{"compound": "boron-doped silicon with a dopant concentration of 10^18 cm⁻³, grown at 720 °C under a hydrogen partial pressure of 10^0 bar", "method": "VASP (PBEsol with hybrid band edges)", "log10 of the hole concentration in cm⁻³": 17.95, "log10 of the compensating charge density in cm⁻³": 12.91, "log₁₀(solubility/cm⁻³)": 18.83, "μ − μ_sat [eV]": -0.276}
{"compound": "WSe2 with 10^19.3 tantalum dopant atoms per cubic centimetre, synthesized at 950 °C with the anion share set to 0.6", "method": "Our DFT code (r2SCAN)", "log10 of the hole concentration in cm⁻³": 18.86, "acceptor ionization energy [eV]": 0.0911, "log₁₀(solubility/cm⁻³)": 20.92, "μ − μ_sat [eV]": -0.858}